{"compound": "Ru(0001), with a quarter layer of O in hcp hollows (2×2)", "system": "O atom (bonded to O, and to 2 Ru of the surface) of intact adsorbed O2, coverage 0.99 per nm²", "method": "PBEsol ΔSCF on r2SCAN+rVV10 geometries", "remark": "not checked against measurements; at best metastable, as a reacted form is lower", "O 1s binding energy shift relative to O bonded to 2 H in gas-phase H2O, with the work function of the adsorbate-free surface added [eV]": -3.15}
{"compound": "amorphous In-Ga-Zn-O (In:Ga:Zn = 3:1:2)", "system": "O atom (neighbours Ga at 1.82 Å (which has 4 O), In at 2.13 Å (5 O), In at 2.17 Å (6 O); 2.49 Å from the defect) at interstitial H (charge -1; as H on metal; nearest metals Ga at 1.7 Å, In at 1.9 Å, Zn at 2.2 Å, Ga at 3.0 Å and In at 3.4 Å)", "method": "LAK ΔSCF on r2SCAN geometries", "remark": "not checked against measurements; a learned potential made the glass; the structure isn't a minimum in HSE06; usually not the lowest form at this charge; without the cell's charged background, about 0.2 eV higher per unit of positive charge", "core-electron binding energy shift ΔCEBE of O 1s from the O mean in the defect-free film [eV]": -0.51}
{"compound": "ordered Hf0.5Zr0.5O2", "space_group": "Pc", "system": "native oxygen interstitial adjacent to a tungsten substitutional on hafnium (O_i–W_Hf), polar orthorhombic phase, Hf and Zr in alternate (001) planes, charge 0, on the O site with 2 Hf at 2.04 to 2.13 Å and 1 Zr at 2.17 Å, atom: O with 1 W at 1.84 Å, 1 O at 2.29 Å and 2 Zr at 2.39 to 2.40 Å, part of the defect", "method": "r2SCAN ΔSCF", "remark": "such values missed their lab check", "O 1s binding energy minus its site-averaged value in the defect-free lattice [eV]": -0.09, "initial-state O 1s binding-energy shift with respect to the O site average in the pristine crystal [eV]": 0.35, "final-state contribution to the O 1s core-level shift relative to the average over O sites in the perfect crystal [eV]": -0.44}
{"compound": "bare W(110) surface", "system": "O atom (in C6H5CoO; bonded to C, and to W of the surface) of the adsorbed product of the step CoCp(CO)2 → Co(C5H5)(CO)* + CO*, coverage 0.88 per nm²", "method": "r2SCAN ΔSCF on r2SCAN+rVV10 geometries", "remark": "not checked against measurements; the product may have lower forms", "core-level O 1s binding-energy shift (relative to O bonded to C in gaseous CoCp(CO)2, after adding the adsorbate-free surface's work function) [eV]": -3.46, "initial-state part of the O 1s shift (relative to O bonded to C in gaseous CoCp(CO)2, after adding the adsorbate-free surface's work function) [eV]": -0.14, "final-state (screening) part of the O 1s shift (relative to O bonded to C in gaseous CoCp(CO)2, after adding the adsorbate-free surface's work function) [eV]": -3.32}
{"compound": "a-InGaZnO4 at a low density of 5.53 g/cm³", "system": "O atom (neighbours Ga at 1.84 Å (which has 4 O), Ga at 1.85 Å (4 O), Zn at 2.05 Å (5 O); 3.44 Å from the defect) at an O vacancy (charge 0; the missing O was bonded to 2 In and 1 Ga; nearest metals In at 1.5 Å, In at 2.0 Å, Ga at 2.9 Å, Ga at 3.2 Å and In at 3.2 Å)", "method": "LAK ΔSCF on r2SCAN geometries", "remark": "not checked against measurements; a learned potential made the glass", "core-electron binding energy shift ΔCEBE of O 1s from the O mean in the defect-free film [eV]": -0.07}
{"compound": "Al-doped HfO2/SiO2/Si(001)", "system": "O atom (bonded to 2 Si at 1.63 to 1.65 Å with an angle of 147°; 1.6 Å from the defect's centre; 0.1 Å into the Si from the Si/SiO2 interface at the channel's upper face) at a Si dangling bond (backed by two Si and one O) (charge 0; spin moment 1 μB; 0.6 Å into the Si from the Si/SiO2 interface at the channel's upper face) in a stack", "method": "PBEsol ΔSCF on HSE06 geometries", "remark": "atoms' shifts narrowly missed their lab check; one small model of the interface; the mean of any spin-split line", "O 1s core-level shift (CLS) referenced to the same atom in the defect-free cell [eV]": -0.08}
{"compound": "amorphous HfO2 on an amorphous Al2O3 substrate", "system": "O atom (bonded to 2 Hf at 1.93 to 1.95 Å with an angle of 149°; 5.7 Å from the defect's centre; 4.8 Å into the amorphous HfO2 from the interface) at an O vacancy (charge 0; 1.7 Å into the amorphous HfO2 from the interface) in a stack", "method": "r2SCAN ΔSCF on HSE06 geometries", "remark": "atoms' shifts narrowly missed their lab check; one small model of the interface", "O 1s core-level shift (CLS) referenced to the same atom in the defect-free cell [eV]": 0.15}
{"compound": "N-incorporated SiO2 on the polar surfaces of 4H-SiC", "system": "O atom (bonded to 2 Si at 1.66 Å with an angle of 118°; 2.6 Å from the defect's centre; 0.9 Å into the amorphous SiO2 from the interface at the Si face (0001) of 4H-SiC) at an O vacancy (charge 0; 0.9 Å into the amorphous SiO2 from the interface at the Si face (0001) of 4H-SiC) in a stack", "method": "PBEsol ΔSCF on HSE06 geometries", "remark": "atoms' shifts narrowly missed their lab check; one small model of the interface", "O 1s core-level shift (CLS) referenced to the same atom in the defect-free cell [eV]": -0.25, "initial-state term of ΔE_B(O 1s) relative to the same atom in the defect-free model [eV]": 0.00, "O 1s chemical shift due to final-state effects, relative to the same atom in the defect-free system [eV]": -0.25}
{"compound": "amorphous Ga-Zn mixed oxide with a molar Ga-to-Zn ratio of 1:1", "system": "O atom (neighbours Ga at 1.93 Å (which has 4 O), Ga at 1.97 Å (5 O), Zn at 2.04 Å (5 O), Zn at 2.04 Å (4 O); 2.94 Å from the defect) at an O vacancy holding one H (charge +1; as H on metal; the missing O was bonded to 2 Ga and 2 Zn; nearest metals Zn at 1.8 Å, Zn at 2.0 Å, Ga at 2.5 Å, Zn at 3.0 Å and Ga at 3.0 Å)", "method": "HSE06 ΔSCF on r2SCAN geometries", "remark": "not checked against measurements; a learned potential made the glass; without the cell's charged background, about 0.2 eV higher per unit of positive charge", "core-electron binding energy shift ΔCEBE of O 1s from the O mean in the defect-free film [eV]": 0.33}
{"compound": "amorphous In-Ga-Zn-O (In:Ga:Zn = 1:1:2)", "system": "O atom (neighbours Ga at 1.84 Å (which has 4 O), Ga at 1.87 Å (5 O), Zn at 2.02 Å (4 O)), defect-free, quenched sample 4", "method": "r2SCAN ΔSCF", "remark": "not checked against measurements; a learned potential made the glass", "core-electron binding energy shift ΔCEBE of O 1s from the O mean in the defect-free film [eV]": 0.00}
{"compound": "In2O3 with an amorphous structure", "system": "O atom (of a hydroxyl; neighbours In at 2.09 Å (which has 5 O), In at 2.40 Å (4 O), In at 2.49 Å (6 O); H at 0.982 Å; 0.98 Å from the defect) at interstitial H (charge -1; as a hydroxyl; nearest metals In at 2.7 Å, In at 2.8 Å, In at 2.9 Å, In at 3.0 Å and In at 3.1 Å)", "method": "LAK ΔSCF on r2SCAN geometries", "remark": "a learned potential made the glass; it may ionize in a larger cell; metals trap two of the electrons, and in HSE06 such forms are almost never as stable as charge +1; without the cell's charged background, about 0.2 eV higher per unit of positive charge", "core-electron binding energy shift ΔCEBE of O 1s from the O mean in the defect-free film [eV]": 1.01}
{"compound": "amorphous In-Zn mixed oxide with a molar In-to-Zn ratio of 1:5", "system": "O atom (of a hydroxyl; neighbours Zn at 1.97 Å (which has 5 O), Zn at 2.03 Å (5 O), Zn at 2.10 Å (5 O); H at 0.969 Å; 0.97 Å from the defect) at interstitial H (charge +1; as a hydroxyl; nearest metals Zn at 2.4 Å, Zn at 2.5 Å, Zn at 2.6 Å, Zn at 2.6 Å and Zn at 2.7 Å)", "method": "LAK ΔSCF on r2SCAN geometries", "remark": "a learned potential made the glass; includes a lasting rearrangement of the glass; without the cell's charged background, about 0.2 eV higher per unit of positive charge", "core-electron binding energy shift ΔCEBE of O 1s from the O mean in the defect-free film [eV]": 1.44}
{"compound": "non-crystalline HfO2 confined between the (001) faces of two TiN electrodes", "system": "O atom (bonded to 1 Ti at 2.23 Å and 4 Hf at 2.27 to 2.52 Å; 2.2 Å into the amorphous HfO2 from the electrode's outer plane) in a stack", "method": "PBEsol ΔSCF on r2SCAN geometries", "remark": "atoms' shifts narrowly missed their lab check; one small model of the interface; the stack has a lower, rebuilt form; the shift's zero is unsure by a few tenths of an eV", "O 1s BE shift (reference: mean peak position in amorphous HfO2, 3–5.5 Å from the metal) [eV]": -0.06, "initial-state O 1s core-level BE shift (zero at the mean line 3–5.5 Å from the metal in amorphous HfO2) [eV]": 0.25, "final-state screening component of the O 1s XPS shift relative to the mean line 3–5.5 Å into the amorphous HfO2 from the metal [eV]": -0.31}
{"compound": "(001)Si/SiO2 structure (model no. 2)", "system": "O atom (bonded to 2 Si at 1.63 to 1.66 Å with an angle of 141°; 2.9 Å from the defect's centre; 0.7 Å into the Si from the interface) at interstitial H (charge 0; spin moment 1 μB; 0.1 Å into the Si from the interface) in a stack", "method": "PBEsol ΔSCF on HSE06 geometries", "remark": "atoms' shifts narrowly missed their lab check; one small model of the interface; the mean of any spin-split line", "O 1s core-level shift (CLS) referenced to the same atom in the defect-free cell [eV]": 0.02}
{"compound": "amorphous In-Ga-Zn-O (In:Ga:Zn = 1:1:4)", "system": "O atom (neighbours Zn at 1.83 Å (which has 3 O), Zn at 1.92 Å (4 O), In at 2.12 Å (6 O), Zn at 2.50 Å (5 O); 3.26 Å from the defect) at an O vacancy holding one H (charge +1; as H on metal; the missing O was bonded to 1 In and 2 Zn; nearest metals Zn at 1.8 Å, In at 2.0 Å, Zn at 3.0 Å, Zn at 3.1 Å and Ga at 3.1 Å)", "method": "HSE06 ΔSCF on r2SCAN geometries", "remark": "not checked against measurements; a learned potential made the glass; without the cell's charged background, about 0.2 eV higher per unit of positive charge", "core-electron binding energy shift ΔCEBE of O 1s from the O mean in the defect-free film [eV]": 0.13}
{"compound": "amorphous In-Zn mixed oxide with a molar In-to-Zn ratio of 1:1", "system": "O atom (neighbours Zn at 1.92 Å (which has 4 O), Zn at 2.02 Å (4 O), Zn at 2.07 Å (4 O), In at 2.16 Å (5 O)), defect-free, quenched sample 1", "method": "r2SCAN ΔSCF", "remark": "not checked against measurements; a learned potential made the glass", "core-electron binding energy shift ΔCEBE of O 1s from the O mean in the defect-free film [eV]": 0.41}
{"compound": "Al2O3 on (001) germanium", "system": "O atom (bonded to 2 Ge at 1.78 to 1.80 Å with an angle of 136°; 0.2 Å into the amorphous Al2O3 from the interface) in a stack", "method": "HSE06 ΔSCF", "remark": "atoms' shifts narrowly missed their lab check; one small model of the interface", "O 1s chemical shift from the average binding energy in the bulk-like region of the amorphous Al2O3 [eV]": -0.81}
{"compound": "α-quartz silicon(IV) oxide", "space_group": "P3_221", "system": "interstitial hydrogen atom adjacent to a germanium substitutional on silicon (H_i–Ge_Si), charge +1, atom: O with 1 H at 1.00 Å, 1 Si at 1.73 Å and 1 Ge at 1.89 Å, 1.0 Å from the defect", "method": "PBEsol ΔSCF on r2SCAN geometries", "remark": "such values missed their lab check", "E_B(O 1s) − E_B(O 1s, perfect crystal) [eV]": 3.29}
{"compound": "monoclinic HfO2", "space_group": "P21/c", "system": "Sn on Hf's site, charge 0, atom: O with 3 Hf at 2.11 to 2.20 Å and 1 Sn at 2.39 Å, 2.4 Å from the defect", "method": "HSE06 ΔSCF on r2SCAN geometries", "remark": "such values missed their lab check", "O 1s core-level shift relative to the same site in the perfect crystal [eV]": -0.30, "O 1s binding energy minus its site-averaged value in the defect-free lattice [eV]": -0.04}
{"compound": "amorphous In-Ga-Zn-O (In:Ga:Zn = 1:3:2)", "system": "O atom (neighbours Ga at 1.80 Å (which has 4 O), Zn at 1.99 Å (4 O), In at 2.06 Å (4 O); 2.81 Å from the defect) at interstitial H (charge -1; as H on metal; nearest metals In at 1.8 Å, Ga at 2.7 Å, Ga at 2.7 Å, Zn at 2.8 Å and Zn at 2.9 Å)", "method": "HSE06 ΔSCF on r2SCAN geometries", "remark": "not checked against measurements; a learned potential made the glass; usually not the lowest form at this charge; without the cell's charged background, about 0.2 eV higher per unit of positive charge", "core-electron binding energy shift ΔCEBE of O 1s from the O mean in the defect-free film [eV]": -0.58}
{"compound": "bare (100)-oriented silicon surface with asymmetric dimers in a primitive (2×2) pattern", "system": "O atom (bonded to C, and to Si of the surface; O-C 1.20 Å, O-surface Si 1.95 Å) of intact adsorbed Cr(CO)6, coverage 0.85 per nm²", "method": "HSE06 ΔSCF on r2SCAN+rVV10 geometries", "remark": "not checked against measurements; less sure, as electrons probably drifted into a level that the hole pulls down", "E_B(O 1s) − E_B(O 1s, O bonded to C in Cr(CO)6 gas) [eV]": -1.19}
{"compound": "w-aluminium nitride", "system": "sulfur substitutional on nitrogen adjacent to an oxygen substitutional on nitrogen (S_N–O_N), charge 0, atom: O with 3 Al at 1.76 to 1.88 Å, part of the defect", "method": "r2SCAN ΔSCF", "remark": "such values missed their lab check", "O 1s core-level binding energy shift relative to substitutional O on the N site in charge state +1 [eV]": -2.78, "initial-state contribution to the O 1s core-level shift relative to substitutional O on the N site in charge state +1 [eV]": -2.72, "core-hole screening contribution to the O 1s binding-energy shift with respect to substitutional O_N with charge +1 [eV]": -0.06}
{"compound": "rutile tin(IV) oxide", "space_group": "P4_2/mnm", "system": "vacant tin site adjacent to a fluorine substitutional on oxygen (Vac_Sn–F_O), charge -3, atom: O with 2 Sn at 1.92 to 1.95 Å, 2.2 Å from the defect", "method": "r2SCAN ΔSCF", "remark": "such values missed their lab check", "E_B(O 1s) − E_B(O 1s, perfect crystal) [eV]": -2.64, "initial-state contribution to the O 1s core-level shift relative to the perfect crystal [eV]": -2.70, "screening contribution to the O 1s binding-energy shift with respect to the pristine crystal [eV]": 0.06}
{"compound": "bare (101) surface of anatase TiO2", "system": "O atom (in MoO2; bonded to Mo, and to Ti of the surface) of the adsorbed product of the step MoO2Cl* → MoO2* + Cl* (earlier: MoO2Cl2 dissociates at its bond to Cl), coverage 0.86 per nm²", "method": "HSE06 ΔSCF on r2SCAN+rVV10 geometries", "remark": "not checked against measurements; the product may have lower forms", "E_B(O 1s) − E_B(O 1s, O bonded to Mo in MoO2Cl2 gas) [eV]": -2.55}
{"compound": "amorphous Al2O3 on an amorphous InGaZn4O7 substrate", "system": "O atom (bonded to 3 Al at 1.76 to 1.84 Å; 2.2 Å from the defect's centre; 3.6 Å into the amorphous Al2O3 from the interface) at an O vacancy (charge 0; 5.1 Å into the amorphous Al2O3 from the interface) in a stack", "method": "r2SCAN ΔSCF on HSE06 geometries", "remark": "atoms' shifts narrowly missed their lab check; one small model of the interface", "O 1s core-level shift (CLS) referenced to the same atom in the defect-free cell [eV]": 0.20}
{"compound": "alpha-aluminum(III) oxide", "system": "native oxygen interstitial (O_i), charge -2, atom: O with 4 Al at 1.86 to 1.94 Å and 3 O at 2.15 to 2.28 Å, part of the defect", "method": "HSE06 ΔSCF on r2SCAN geometries", "remark": "such values missed their lab check", "E_B(O 1s) − E_B(O 1s, perfect crystal) [eV]": -2.01}
{"compound": "amorphous ZrO2 on an amorphous SiO2 substrate", "system": "O atom (bonded to 3 Zr at 2.05 to 2.14 Å; 1.4 Å into the amorphous ZrO2 from the interface) in a stack", "method": "r2SCAN ΔSCF on HSE06 geometries", "remark": "atoms' shifts narrowly missed their lab check; one small model of the interface", "O 1s chemical shift from the average binding energy in the bulk-like region of the amorphous ZrO2 [eV]": 0.20}
{"compound": "amorphous In-Ga mixed oxide with a molar In-to-Ga ratio of 1:5", "system": "O atom (neighbours Ga at 1.81 Å (which has 4 O), Ga at 1.85 Å (4 O), Ga at 1.97 Å (5 O)), defect-free, quenched sample 1", "method": "r2SCAN ΔSCF", "remark": "not checked against measurements; a learned potential made the glass", "core-electron binding energy shift ΔCEBE of O 1s from the O mean in the defect-free film [eV]": 0.32}
{"compound": "tetragonal strontium titanium trioxide", "space_group": "I4/mcm", "system": "zinc substitutional on titanium (Zn_Ti), charge -2, atom: O with 1 Ti at 1.83 Å, 1 Zn at 2.05 Å and 4 Sr at 2.59 to 2.88 Å, 2.0 Å from the defect", "method": "r2SCAN ΔSCF", "remark": "such values missed their lab check", "O 1s core-level shift relative to the same site in the perfect crystal [eV]": -0.14, "O 1s binding energy minus its site-averaged value in the defect-free lattice [eV]": -0.15, "O 1s initial-state CLS vs. the equivalent site in defect-free bulk [eV]": -0.19, "screening contribution to the O 1s binding-energy shift with respect to the corresponding site in the pristine crystal [eV]": 0.05}
{"compound": "sandwich of non-crystalline Al2O3 between TaN(001) slabs (oxygen content raised by 4.8 atoms per nm²)", "system": "O atom (bonded to 1 Al at 1.75 Å and 1 Ta at 1.86 Å with an angle of 132°; 3.4 Å from the defect's centre; 2.0 Å into the amorphous Al2O3 from the electrode's outer plane) at an O vacancy (2.0 Å into the amorphous Al2O3 from the electrode's outer plane) in a stack", "method": "PBEsol ΔSCF on r2SCAN geometries", "remark": "atoms' shifts narrowly missed their lab check; one small model of the interface; the stack has a lower, rebuilt form; a lower structure may be missing", "O 1s core-level shift (CLS) referenced to the same atom in the defect-free cell [eV]": 0.44, "initial-state term of ΔE_B(O 1s) relative to the same atom in the defect-free model [eV]": 0.53, "O 1s chemical shift due to final-state effects, relative to the same atom in the defect-free system [eV]": -0.09}
{"compound": "amorphous In-Ga-Zn oxide (In:Ga:Zn = 5:1:3)", "system": "O atom (neighbours Zn at 1.99 Å (which has 4 O), In at 2.13 Å (6 O), In at 2.21 Å (5 O), In at 2.31 Å (6 O)), defect-free, quenched sample 2", "method": "r2SCAN ΔSCF", "remark": "not checked against measurements; a learned potential made the glass", "core-electron binding energy shift ΔCEBE of O 1s from the O mean in the defect-free film [eV]": -0.27}
{"compound": "amorphous In-Ga-Zn-O (In:Ga:Zn = 2:1:1)", "system": "O atom (of a hydroxyl; neighbours In at 2.13 Å (which has 4 O), In at 2.39 Å (6 O), In at 2.57 Å (6 O); H at 0.968 Å; 0.97 Å from the defect) at interstitial H (charge +1; as a hydroxyl; nearest metals In at 2.6 Å, In at 2.8 Å, In at 2.8 Å, In at 3.0 Å and Ga at 3.1 Å)", "method": "LAK ΔSCF on r2SCAN geometries", "remark": "a learned potential made the glass; without the cell's charged background, about 0.2 eV higher per unit of positive charge", "core-electron binding energy shift ΔCEBE of O 1s from the O mean in the defect-free film [eV]": 2.08}